Computed values

formula	case	theory	shortest adsorbate-surface H(ads)···F(surf) contact (non-bonded) [angstrom]
SiH3(NiPr2) adsorbed on fluorinated α-Al2O3(0001), with 15.3 bridging F per nm²	coverage 0.73 per nm², intact	r²SCAN+rVV10	2.53